Simulation summary

titanium disilicide (TiSi2) (Cmcm), potassium diffusing by the vacancy mechanism, on the Si site, paired with a V_Si, axes a < c < b by r²SCAN -> Bader charge of K in the lowest-energy configuration 0.52 e, m_K, lowest-energy state 0 Bohr magnetons, relaxation volume in the lowest-energy state 9.2 Å^3, d_min(K-Ti) in the lowest-energy configuration 2.59 angstrom, d_min(K-Si) in the lowest-energy configuration 2.86 angstrom